First-principles data

Crystal, System, Theory, Remark, Result
"clean Si0.5Ge0.5(001)-2×1, strained to the lattice of Si (−2.0%)", "reaction SiH3CH3(g) → SiH2CH3* + H* (dissociative adsorption; SiH2CH3 goes to the Si atom and H to the Ge atom) at the two atoms of one dimer (bare Si and bare Ge), 2.36 nm² cell", r2SCAN+rVV10, one random arrangement of the alloy, Si-Si distance at the transition state (a bond that the reaction forms) 2.75 Å; H-Ge distance at the transition state (a bond that the reaction forms) 1.66 Å; Si-H distance at the transition state (a bond that the reaction breaks) 1.76 Å; lower bound on the transition state's imaginary frequency 222 cm-1
4H-SiC (0001) surface with the remaining sites H-covered, "reaction SiH3Cl(g) → SiH3* + Cl* (dissociative adsorption) at two neighbouring top atoms (bare Si and bare Si), 0.98 nm² surface cell", r2SCAN+rVV10, its electronic state is in doubt, Si-Si distance at the transition state (a bond that the reaction forms) 3.60 Å; Cl-Si distance at the transition state (a bond that the reaction forms) 2.86 Å; Si-Cl distance at the transition state (a bond that the reaction breaks) 2.09 Å; lower bound on the transition state's imaginary frequency 186 cm-1
H-passivated Si(001)-(2×1) with −3.0% biaxial in-plane strain, "reaction SiCl2(g) + H* → SiHCl2* (insertion in a surface bond) at a surface Si atom, 2.22 nm² surface cell", r2SCAN+rVV10, -, Si-Si distance at the transition state (a bond that the reaction forms) 2.34 Å; Si-H distance at the transition state (a bond that the reaction forms) 1.65 Å; Si-H distance at the transition state (a bond that the reaction breaks) 1.88 Å; lower bound on the transition state's imaginary frequency 399 cm-1
"otherwise H-covered Si(001)-2×1, with one P atom in the nearest like top site that isn't bonded to the site", "reaction Si2H6(g) → SiH3* + SiH3* (dissociative adsorption) at the two atoms of one dimer (bare Si and bare Si), no H on P, 2.36 nm² cell", r2SCAN+rVV10, -, "Si-Si distance at the transition state (a bond that the reaction forms, shorter of two) 2.56 Å; Si-Si distance at the transition state (a bond that the reaction forms, longer of two) 2.93 Å; Si-Si distance at the transition state (a bond that the reaction breaks) 2.43 Å; lower bound on the transition state's imaginary frequency 217 cm-1"
"H-passivated Si(001)-2×1, except at the reaction site, with a single Ga atom in the closest non-bonded top-layer site of the same type", "reaction SiH2Cl2(g) → SiH2Cl* + Cl* (dissociative adsorption) at the two atoms of one dimer (bare Si and bare Si), no H on Ga, 2.36 nm² surface cell", r2SCAN+rVV10, -, Si-Si distance at the transition state (a bond that the reaction forms) 3.08 Å; Cl-Si distance at the transition state (a bond that the reaction forms) 2.44 Å; Si-Cl distance at the transition state (a bond that the reaction breaks) 2.15 Å; lower bound on the transition state's imaginary frequency 41 cm-1
"H-passivated Si(001)-2×1, except at the reaction site, with a single Sn atom in the closest non-bonded top-layer site of the same type", "reaction SiH2Cl2(g) → SiH2Cl* + Cl* (dissociative adsorption) at the two atoms of one dimer (bare Si and bare Si), 2.36 nm² surface cell", r2SCAN+rVV10, -, Si-Si distance at the transition state (a bond that the reaction forms) 3.01 Å; Cl-Si distance at the transition state (a bond that the reaction forms) 2.39 Å; Si-Cl distance at the transition state (a bond that the reaction breaks) 2.17 Å; lower bound on the transition state's imaginary frequency 58 cm-1
otherwise H-covered Si0.75Ge0.25(001)-2×1, "reaction Si2H6(g) → SiH3* + SiH3* (dissociative adsorption) at the two atoms of one dimer (bare Si and bare Si), 2.41 nm² cell", r2SCAN+rVV10, one random arrangement of the alloy, "Si-Si distance at the transition state (a bond that the reaction forms, shorter of two) 2.83 Å; Si-Si distance at the transition state (a bond that the reaction forms, longer of two) 3.30 Å; Si-Si distance at the transition state (a bond that the reaction breaks) 2.45 Å; lower bound on the transition state's imaginary frequency 125 cm-1"
clean Si(001)-2×1 with one As atom just underneath the site, "reaction SiH2Cl2(g) → SiHCl2* + H* (dissociative adsorption) at the two atoms of one dimer (bare Si and bare Si), 2.36 nm² surface cell", r2SCAN+rVV10, -, Si-Si distance at the transition state (a bond that the reaction forms) 2.78 Å; H-Si distance at the transition state (a bond that the reaction forms) 1.64 Å; Si-H distance at the transition state (a bond that the reaction breaks) 1.65 Å; lower bound on the transition state's imaginary frequency 91 cm-1
"hydrogen-covered Si(001)-(2×1) surface, apart from the reaction site, with one antimony atom directly underneath that site", "reaction SiH2Cl2(g) → SiH2Cl* + Cl* (dissociative adsorption) at the two atoms of one dimer (bare Si and bare Si), 2.36 nm² surface cell", r2SCAN+rVV10, -, Si-Si distance at the transition state (a bond that the reaction forms) 2.63 Å; Cl-Si distance at the transition state (a bond that the reaction forms) 3.47 Å; Si-Cl distance at the transition state (a bond that the reaction breaks) 2.14 Å; lower bound on the transition state's imaginary frequency 36 cm-1
"otherwise H-covered Si0.25Ge0.75(001)-2×1, strained to the lattice of Si (−3.0%)", "reaction Si2H6(g) → SiH3* + SiH3* (dissociative adsorption) at the two atoms of one dimer (bare Si and bare Si), 2.36 nm² cell", r2SCAN+rVV10, one random arrangement of the alloy, "Si-Si distance at the transition state (a bond that the reaction forms, shorter of two) 2.85 Å; Si-Si distance at the transition state (a bond that the reaction forms, longer of two) 3.32 Å; Si-Si distance at the transition state (a bond that the reaction breaks) 2.45 Å; lower bound on the transition state's imaginary frequency 120 cm-1"